DFT results

ωB97M-V/SMD//B3LYP-D4 run on H3PO4-promoted aqueous-phase hydrolysis of the Si-O linkage in the Si(OH)3-OSi(OSiH3)3 cluster representing SiO2, 3 further explicit waters, etchant at 1 mol/L, associative path (remark: this method missed its lab check; the change with temperature is unreliable) finished: maximum Gibbs energy rise from the reactants or any minimum to a later transition state at 80 °C = 80.8 kJ mol⁻¹, log₁₀(k_TST/s⁻¹) per bond (80 °C, [etchant] = 1 M) = 0.9, maximum Gibbs energy rise from the reactants or any minimum to a later transition state at 160 °C = 99.3 kJ mol⁻¹, log₁₀(k_TST/s⁻¹) per bond (160 °C, [etchant] = 1 M) = 1.0
optB88-vdW//rev-vdW-DF2 run on the reaction AlH(CH3)2Cl* → AlH(CH3)2* + Cl* on Al/Cu-terminated η2-CuAl(001) (axes b < c < a) (remark: this method puts whole depositions too far uphill) finished: reaction energy for separately adsorbed reactants and products = 0.05 eV
r²SCAN run on wurtzite GaN (space group P63mc), In on Ga's site next to interstitial Ga, charge +3, atom: Ga with 4 N at 1.93 to 2.31 Å and 6 Ga at 2.38 to 2.63 Å, part of the defect finished: net Bader charge on Ga in the ground state = 1.56 e, Bader charge difference Δq of Ga (defective minus pristine crystal) = -0.05 e
LDA + Kubo-Greenwood on PBEsol geometries run on Rh (space group Fm-3m), randomly placed Sn atoms on Rh sites, 12.0 per 100 lattice sites, atoms at rest, averaged over directions finished: residual electrical resistivity = 44.0 μΩ·cm, residual electrical resistivity normalized by defect concentration = 3.7 μΩ cm per % of sites
r²SCAN+rVV10//rev-vdW-DF2 run on SiHCl3* → SiHCl2* + Cl* elementary reaction on Si-terminated IrSi ((011) facet, axes b < a < c) with an Ir precoverage of 19.1 per nm², 1.57 nm² cell (remark: the same calculation in rev-vdW-DF2 missed its lab check on clean surfaces' barriers; the surface itself rearranges; it may split as it lands; the saddle is mainly another motion than the bond's breaking) finished: activation energy from the adsorbed reactant = 0.15 eV
PBEsol on HSE06 geometries run on cubic yttrium sesquioxide, Sb_Y center, charge +1, spin 1/2, on the Y site with 6 O at a mean 2.28 Å, about C3 symmetry, nucleus: Y with 6 O at 2.24 to 2.32 Å, 4.02 Å from the atom with the most spin, mean of 3 alike (remark: this charge is never the stable one; the isotropic part lacks core polarization) finished: isotropic HFCC of ⁸⁹Y = -4.03 MHz, ⁸⁹Y dipolar hyperfine coupling constant T (A∥ = A_iso + 2T) = -0.40 MHz
r²SCAN+rVV10 run on polar o-phase (Pca21) Hf0.5Zr0.5O2(001) with RuAl(110) top and bottom contacts shorted together, 8 cation planes thick, ordered alloy, CsCl-type RuAl strained to fit the film, abrupt single-domain model, polarization counted from cubic fluorite, with 1 O added for each outermost cation at its top interface, polarized toward the top interface, planes counted from the interface that the polarization points away from (remark: not checked against measurements) finished: out-of-plane polar cation–anion displacement in cation layer 2 = 0.27 Å, out-of-plane polar cation–anion displacement in cation layer 3 = 0.28 Å, out-of-plane polar cation–anion displacement in cation layer 4 = 0.29 Å, out-of-plane polar cation–anion displacement in cation layer 5 = 0.29 Å, out-of-plane polar cation–anion displacement in cation layer 6 = 0.28 Å, out-of-plane polar cation–anion displacement in cation layer 7 = 0.29 Å
PBEsol on HSE06 geometries run on HfSiO4 (space group I41/amd), B on Si's site next to a vacancy of O, charge +2, spin 1/2, about Cs symmetry, nucleus: B with 3 O at 1.34 to 1.41 Å, part of the defect, 1.41 Å from the atom with the most spin finished: isotropic hyperfine parameter a for ¹¹B = -16.9 MHz, A_dip(¹¹B) (A∥ = A_iso + 2A_dip) = 2.90 MHz, boron-11 quadrupole coupling constant (QCC) = 2.92 MHz, spin-up minus spin-down electron count in the atom's Voronoi cell = -0.012 electrons
one-shot HSE06 on r²SCAN+rVV10 orbitals and geometries run on isolated TiO2(101) slab of 6 cation layers cleaved from bulk anatase (I41/amd), 2×1 cell, bare, doped with 1 Si for Ti per 39 Å² cell, dopants in the middle layers (remark: not checked against measurements; one-shot gaps come out too wide in this compound; the k-mesh can miss a band edge) finished: electron affinity E_vac − EC (avg. of both sides) = 4.17 eV, theoretical bandgap (counting any surface states) = 4.14 eV
r²SCAN with semicore states run on amorphous Ga-Zn oxide (Ga:Zn = 1:5), Zn atom (bonded to 3 O at 1.86 to 1.89 Å), defect-free, quenched sample 4 (remark: such values missed their lab check; a learned potential made the glass) finished: ⁶⁷Zn NQCC (C_Q) = 59.0 MHz
PBEsol ΔSCF on r²SCAN+rVV10 geometries run on bare monoclinic HfO2(001), C atom (bonded to 2 H and C, and to O of the surface) of intact adsorbed C2H4, coverage 0.95 per nm² (remark: its lab check passed, but had no case like this; the surface is metastable, as it has a lower form; a bond of the surface opens) finished: C 1s core ionization energy (relative to the vacuum level of the surface with no adsorbate, calibrated using one experimental peak) = 291.40 eV
GGA-PBEsol run on Mg_1 on Ta(100) (remark: the same calculation in r2SCAN+rVV10 missed its lab check on barriers) finished: adatom migration barrier for hopping in the most favorable direction = 0.475 eV
rev-vdW-DF2 run on bare (0001)-oriented cobalt surface, ordered monolayer of the phosphonic acid C18H39O3P (R-PO(OH)2 → RPO3* + H2, R = octadecyl), 4.76 molecules per nm², 1 per cell (remark: this kind of calculation missed its lab check) finished: monolayer thickness (top atom of the uncoated surface to top atom of the molecules, excluding H) = 21.4 Å
rev-vdW-DF2 run on dimerized Si(100)-(2×1) slab with one Si–OH and one Si–H bond per dimer (all Si–OH on the same side of the row), band of the Mo-O stretch of O bonded to Mo (one mode per cell) at the reacting site after the step O-H* + O-MoO2Cl* → (O)2MoO2* + HCl (earlier: MoO2Cl2 binds at O-H and loses Cl as HCl), 1.2 nm² cell (remark: the product may have lower forms) finished: harm. freq. = 984 1/cm
r²SCAN run on zincite (zinc monoxide), O_i center, net spin 1 μB at charge +1 and 0 μB at charge 0 (remark: one charge would lose its carrier to a band; this method missed its lab check) finished: transition level ε(0/1+) measured from the VBM = -0.14 eV, transition level ε(0/1+) measured down from the CBM = 1.40 eV
r²SCAN+rVV10//rev-vdW-DF2 run on Al(CH3)Cp adsorbed on Al-terminated D023-ZrAl3(110) (remark: the same calculation in rev-vdW-DF2 missed its lab check; some starts fell apart, so it may be short-lived) finished: formation energy relative to Al(s), CH4(g) and H2(g) = 6.03 eV